{"compound": "mercury(II) sulfide", "space_group": "P4_2/mnm, #136", "system": "V_S^0 center, Hg-rich limit, 32-atom supercell", "method": "GGA-PBEsol", "formation energy [eV]": 1.04}
{"compound": "TaW4Mo", "space_group": "P2_1/m, #11", "system": "W_Ta^0 center, 24-site supercell, all Δμ = 0 relative to the elemental phases", "method": "HSE", "remark": "doubtful: it includes the strain energy of another functional's geometry", "formation energy [eV]": 0.50}
{"compound": "Pb2CdSSe2", "space_group": "I4mm", "system": "neutral Pb interstitial, 30-atom cell, from the pure elements", "method": "GGA-PBEsol", "formation energy [eV]": 3.03}
{"compound": "Ni3InSnS2", "space_group": "R-3m, #166", "system": "V_In^0 center, 28-site supercell, all Δμ = 0 relative to the elemental phases", "method": "optB88-vdW", "remark": "doubtful: it includes the strain energy of another functional's geometry", "formation energy [eV]": 1.30}
{"compound": "Pd4NiCu3", "space_group": "P4/mmm, #123", "system": "V_Cu^0 center (site 3 of 3), 32-site supercell, all Δμ = 0 relative to the elemental phases", "method": "GGA-PBEsol", "formation energy [eV]": 1.40}
{"compound": "MgSnZn2O4", "space_group": "Cm, #8", "system": "V_Zn^0 center (site 1 of 2), 32-site supercell, all Δμ = 0 relative to the elemental phases", "method": "PET-OMat-S+D3(BJ) (machine-learned potential)", "formation energy [eV]": 1.52}
{"compound": "Ga6AlP6As", "space_group": "R3m", "system": "neutral P-on-Ga antisite (site 5 of 6), 42-atom cell, from the pure elements", "method": "HSE", "remark": "doubtful: it includes the strain energy of another functional's geometry", "formation energy [eV]": 3.36}
{"compound": "Hf4BN3", "space_group": "Pm-3m", "system": "neutral Hf vacancy (next to 6 N), 32-atom cell, from the pure elements", "method": "DFT-LDA", "remark": "doubtful: it includes the strain energy of another functional's geometry", "formation energy [eV]": 3.69}
{"compound": "Co13Ni3", "space_group": "Amm2", "system": "neutral Ni vacancy (next to 9 Co and 3 Ni), 32-atom cell, Ni-rich", "method": "vdW-DF2", "remark": "doubtful: it includes the strain energy of another functional's geometry", "formation energy [eV]": 0.83}
{"compound": "ZrTi2GeO8", "space_group": "C222, #21", "system": "Ti_Zr^0 center, 72-site supercell, all Δμ = 0 relative to the elemental phases", "method": "r2SCAN+D3(BJ)", "formation energy [eV]": 0.83}
{"compound": "Ga4NP2As", "space_group": "P-4m2", "system": "neutral Ga-on-As antisite, 32-atom cell, from the pure elements", "method": "PBEsol+D3", "remark": "doubtful: it includes the strain energy of another functional's geometry", "formation energy [eV]": 1.55}
{"compound": "La2AuCu2", "space_group": "P4/mbm", "system": "neutral Cu interstitial, 30-atom cell, from the pure elements", "method": "GGA-PBEsol", "formation energy [eV]": 0.68}
{"compound": "Co4NiSi5", "space_group": "P4/m, #83", "system": "Si_Co^0 center, 30-site supercell, all Δμ = 0 relative to the elemental phases", "method": "GGA-PBEsol", "formation energy [eV]": 3.04}
{"compound": "GaAl7P8", "space_group": "P3m1", "system": "neutral P vacancy (site 2 of 8), 48-atom cell, from the pure elements", "method": "GGA-PBEsol", "formation energy [eV]": 3.96}
{"compound": "Ge5Si", "space_group": "R32, #155", "system": "V_Si^0 center, Ge-rich limit, 48-atom supercell", "method": "PET-MAD-S 1.6 (machine-learned potential)", "formation energy [eV]": 2.84}
{"compound": "HfNb3C2N2", "space_group": "Cm, #8", "system": "C_N^0 center (next to 2 Hf and 4 Nb), 32-site supercell, all Δμ = 0 relative to the elemental phases", "method": "mBEEF", "remark": "doubtful: it includes the strain energy of another functional's geometry", "formation energy [eV]": 1.51}